1. VW3Si8 (space group P2/m): MS2 average DOS within approximately ±0.4 eV of the Fermi level 0.239 states/eV per atom
2. Ti7ZrSi8 (space group Pmmm): LAK average DOS within approximately ±0.4 eV of the Fermi level 0.511 states/eV per atom
3. gamma-brass Zn8Ag5: PBEsol (remark: doubtful) average DOS within approximately ±0.4 eV of the Fermi level 0.197 states/eV per atom
4. NbWTi2O8 (space group P2/m), +2% biaxial strain in the (010) plane, other dimensions held: PBE average DOS within approximately ±0.4 eV of the Fermi level 0.528 states/eV per atom, E_strain 13.71 meV atom⁻¹, mean in-plane stress (negative in compression) 9.133 GPa
5. MgCoO2 (space group Pmmm), +2% biaxial strain in the (100) plane: LDA (remark: doubtful) average DOS within approximately ±0.4 eV of the Fermi level 0.705 states/eV per atom
6. Ti3Mo2CrN6 (space group P3m1), on the lattice of Hf3Mo2CrN6: PW91 average DOS within approximately ±0.4 eV of the Fermi level 0.499 states/eV per atom, spin polarization near E_F 3.84 %, largest atomic spin magnetic moment 2.231 μ_B
7. MoW3Ta2N6 (space group P3m1): r2SCAN+rVV10 average DOS within approximately ±0.4 eV of the Fermi level 0.604 states/eV per atom
8. spinel Ni2MgO4: PBEsol (remark: doubtful: the average over energy may be far from the value at the Fermi level itself, and can even change the other way) average DOS within approximately ±0.4 eV of the Fermi level 0.530 states/eV per atom, spin polarization near E_F 87.38 %
9. PtHfSe4 (space group P-3m1), at the lattice parameters of TiPtSe4: PBE+D3(BJ) average DOS within approximately ±0.4 eV of the Fermi level 0.178 states/eV per atom
10. WHf3O8 (space group Pmmm), under biaxial strain of +2% in the (001) plane: PBEsol (remark: doubtful: the average over energy may be far from the value at the Fermi level itself, and can even change the other way) average DOS within approximately ±0.4 eV of the Fermi level 0.411 states/eV per atom
11. VTl2CS (space group P-6m2), AFM stacking of FM (10-11) layers: LDA (remark: doubtful) average DOS within approximately ±0.4 eV of the Fermi level 0.599 states/eV per atom, largest atomic spin magnetic moment 0.000 μ_B
12. Cr3W2Ta3N4 (space group P4mm): r2SCAN average DOS within approximately ±0.4 eV of the Fermi level 0.346 states/eV per atom
13. AgO2 (space group Fd-3m): PBE (remark: doubtful) average DOS within approximately ±0.4 eV of the Fermi level 1.061 states/eV per atom
14. W6Ir5Pt (space group Pmm2), at 10 GPa: PBEsol average DOS within approximately ±0.4 eV of the Fermi level 0.541 states/eV per atom
15. NiPdMn2Sb2 (space group P-62m): PBEsol average DOS within approximately ±0.4 eV of the Fermi level 0.637 states/eV per atom, spin polarization near E_F -24.25 %, largest atomic spin magnetic moment 3.560 μ_B
16. Hf3CN2 (space group C2/m), under biaxial strain of -2% in the (001) plane: r2SCAN average DOS within approximately ±0.4 eV of the Fermi level 0.235 states/eV per atom, E_strain 20.43 meV atom⁻¹, mean in-plane stress (negative in compression) -14.22 GPa
17. MoZr3Ta2C6 (space group P3m1): PBEsol average DOS within approximately ±0.4 eV of the Fermi level 0.306 states/eV per atom
18. Fe3Li3TeO8 (space group R-3m), +1.6% [0001] uniaxial strain, lateral dimensions fixed: PBEsol (remark: doubtful) average DOS within approximately ±0.4 eV of the Fermi level 0.396 states/eV per atom, spin polarization near E_F -87.12 %
19. TaLi2O2 (space group C2/m), at the lattice parameters of Li2VO2: PBE average DOS within approximately ±0.4 eV of the Fermi level 0.208 states/eV per atom
20. ZrFe6Si6 (space group Cmmm), +2.25% uniaxial strain along [1-100], other dimensions held: PBEsol (remark: doubtful) average DOS within approximately ±0.4 eV of the Fermi level 0.860 states/eV per atom, largest atomic spin magnetic moment 1.405 μ_B
21. CeC3O6H3 (space group R3m), under biaxial strain of -2% in the (0001) plane: r2SCAN average DOS within approximately ±0.4 eV of the Fermi level 0.223 states/eV per atom, spin polarization near E_F 99.98 %, largest atomic spin magnetic moment 0.960 μ_B
22. Mo4WZrN6 (space group P3m1), +2.4% [1-100] uniaxial strain, lateral dimensions fixed: PBEsol average DOS within approximately ±0.4 eV of the Fermi level 0.428 states/eV per atom, E_strain 9.795 meV atom⁻¹, longitudinal stress in uniaxial tension (+) or compression (−) 12.97 GPa
23. VZrSe4 (space group Pc), under biaxial strain of -0.8% in the (001) plane: PBEsol average DOS within approximately ±0.4 eV of the Fermi level 0.370 states/eV per atom, spin polarization near E_F 70.16 %, largest atomic spin magnetic moment 1.245 μ_B, E_strain 1.090 meV atom⁻¹, mean in-plane stress (negative in compression) -0.978 GPa
24. NiPdRh4S8 (space group F-43m), at 6 GPa: r2SCAN average DOS within approximately ±0.4 eV of the Fermi level 0.564 states/eV per atom